DFT results

glassy Al45.2O29.1N25.8 | r2SCAN+rVV10 (remark: a learned potential made the glass) | Cahill-Watson-Pohl minimum thermal conductivity at room temperature: 1.5 W m-1 K-1 | Cahill–Pohl κ_min in the high-temperature limit: 2.1 W m-1 K-1 | longitudinal wave velocity: 8.94 km s⁻¹ | shear sound velocity: 5.03 km s⁻¹
glassy silicon-tellurium-selenium (40 at.% Si, 8 at.% Te and 52 at.% Se) | r2SCAN+rVV10 (remark: a learned potential made the glass; its conductivities tend to be high) | Cahill-Watson-Pohl minimum thermal conductivity at room temperature: 0.30 W m-1 K-1 | Cahill–Pohl κ_min in the high-temperature limit: 0.30 W m-1 K-1 | longitudinal wave velocity: 2.55 km s⁻¹ | shear sound velocity: 1.41 km s⁻¹
glassy Al-Y-Hf-O (cation ratio Al:Y:Hf = 53:24:23) | r2SCAN+rVV10 (remark: a learned potential made the glass) | Cahill-Watson-Pohl minimum thermal conductivity at room temperature: 1.1 W m-1 K-1 | Cahill–Pohl κ_min in the high-temperature limit: 1.3 W m-1 K-1 | longitudinal wave velocity: 5.77 km s⁻¹ | shear sound velocity: 3.06 km s⁻¹
glassy Ta-Nb-Zr-La-O (cation ratio Ta:Nb:Zr:La = 66:18:11:5) | r2SCAN+rVV10 (remark: a learned potential made the glass) | Cahill-Watson-Pohl minimum thermal conductivity at room temperature: 0.78 W m-1 K-1 | Cahill–Pohl κ_min in the high-temperature limit: 0.84 W m-1 K-1 | longitudinal wave velocity: 4.15 km s⁻¹ | shear sound velocity: 2.25 km s⁻¹